First-principles data

Calculations on MgCrS2 (space group C2/c, no. 15) with DFT (r2SCAN) yield a maximum spin polarization of the current over all directions of 0.00 %, a largest altermagnetic band splitting of 0.00 eV, an average altermagnetic spin splitting of 0.000 eV and an altermagnetic (AM) stabilisation energy ΔE = min(E_non-AM) − min(EAM) of -15.3 meV per magnetic atom.
Calculations on Al2TeS4 (space group P-1) with r2SCAN+rVV10 yield a density of 3.09 g/cm³ and an E_coh of 4.03 eV/atom.